First-principles data

ZnRh2Se4 in Fd-3m, at 300 K
functional: DFT (r2SCAN)
median free path (heat carriers): 130 nm
median speed (heat carriers): 2.3 km/s
median lifetime (heat carriers): 46 ps